formula; symmetry; system; method; one-dimensional root-mean-square displacement of platinum at 0 K (HSE06) [angstrom]; one-dimensional root-mean-square displacement of platinum at 298 K (HSE06) [angstrom]
monoclinic PPtSi; P2₁/c; element: Pt; harmonic phonons in HSE06 (as a correction to r2SCAN's); 0.0261; 0.052